| Compound | Space group | Functional | Result | measured |
|---|---|---|---|---|
| YRuSi3 | I4mm | PBEsol, quasi-harmonic to first order | PBEsol coefficient of linear thermal expansion (CLTE) at room temperature, averaged over the three axes 9.1 10⁻⁶/K; average αL (PBEsol, 300–1000 K) 9.8 10⁻⁶/K; thermodynamic Gruneisen parameter γth from PBEsol at room temperature 1.59; isochoric thermal pressure coefficient at room temperature calculated with the PBEsol functional 3.52 MPa/K | - |
| LaB2C2 | P4/mbm | PBEsol, quasi-harmonic to first order | PBEsol coefficient of linear thermal expansion (CLTE) at room temperature, averaged over the three axes 5.2 10⁻⁶/K; average αL (PBEsol, 300–1000 K) 6.5 10⁻⁶/K; thermodynamic Gruneisen parameter γth from PBEsol at room temperature 1.13 | - |
| KSm2Hg2Tl | P4/mmm | PBEsol, quasi-harmonic to first order | PBEsol coefficient of linear thermal expansion (CLTE) at room temperature, averaged over the three axes 19.3 10⁻⁶/K; thermodynamic Gruneisen parameter γth from PBEsol at room temperature 1.39; isochoric thermal pressure coefficient at room temperature calculated with the PBEsol functional 2.01 MPa/K | - |
| PrPd2Hg4Tl3 | Amm2 | PBEsol, quasi-harmonic to first order | PBEsol coefficient of linear thermal expansion (CLTE) at room temperature, averaged over the three axes 22.9 10⁻⁶/K; thermodynamic Gruneisen parameter γth from PBEsol at room temperature 2.38; isochoric thermal pressure coefficient at room temperature calculated with the PBEsol functional 4.41 MPa/K | - |
| orthorhombic Ag3Sn | - | PBEsol, quasi-harmonic to first order | PBEsol coefficient of linear thermal expansion (CLTE) at room temperature, averaged over the three axes 20.4 10⁻⁶/K; thermodynamic Gruneisen parameter γth from PBEsol at room temperature 2.67; isochoric thermal pressure coefficient at room temperature calculated with the PBEsol functional 6.00 MPa/K | linear thermal expansion coefficient 22.2 10⁻⁶/K (289 to 509 K) |
| CaPt4Ge12 | Im-3 | PBEsol, quasi-harmonic to first order | PBEsol coefficient of linear thermal expansion (CLTE) at room temperature, averaged over the three axes 9.2 10⁻⁶/K; average αL (PBEsol, 300–1000 K) 9.7 10⁻⁶/K; thermodynamic Gruneisen parameter γth from PBEsol at room temperature 1.44; isochoric thermal pressure coefficient at room temperature calculated with the PBEsol functional 3.07 MPa/K | - |
| K2Sn2O3 | I213 | PBEsol, quasi-harmonic to first order | PBEsol coefficient of linear thermal expansion (CLTE) at room temperature, averaged over the three axes 34.4 10⁻⁶/K; thermodynamic Gruneisen parameter γth from PBEsol at room temperature 1.39; isochoric thermal pressure coefficient at room temperature calculated with the PBEsol functional 2.48 MPa/K | - |